{"formula": "alpha-quartz germanium(IV) oxide", "sg": "P3₁21", "case": "Hf_{Ge}–P_{Ge}, charge +1, C1 symmetry, local vibrational mode: the 2nd highest of 9, mainly a stretch of O-P", "xc": "r2SCAN meta-GGA", "remark": "its lab check passed, but had no case like this", "isotope shift of the harmonic wavenumber (¹⁸O in place of ¹⁶O at an O 1.53 Å from the defect's P) [cm-1]": -30.7}
{"formula": "zinc monoxide", "case": "N_{O}–Na_{Zn}, charge +4, C1 symmetry, local vibrational mode: the 5th highest of 5 found about its light atoms, in a phonon gap", "xc": "r2SCAN meta-GGA", "remark": "its lab check passed, but had no case like this; further local modes may be missing", "isotope shift of the harmonic wavenumber (¹⁵N in place of ¹⁴N at the defect's N) [cm-1]": -2.8}